DFT results

## WSn₃S₄Se₄ in Cm, point defect Vac_Se⁰ (site 3 of 3), calculated in a cell of 24 atoms
WC results
density of states within about 0.4 eV of the Fermi level: 0.386 states/eV per atom

## MnGa in R-3m, point defect Hg_Ga (site 2 of 3), 1 of 13 replaced
HSE12s results
density of states within about 0.4 eV of the Fermi level: 0.398 states/eV per atom
spin polarisation near the Fermi level: -27.00 %
net spin moment of the cell: 49.79 μB
largest spin moment on one atom: 4.088 μB